Computed values

Calculations on Cs5SbS4F2 (Amm2) with r²SCAN+rVV10 yield a CBM effective mass of 1.00 m₀.
With r2SCAN, we obtain for Sc4Ti2Sn3C3 (C2/c) a D(EF) with spin-orbit interaction of 0.33 per eV per atom.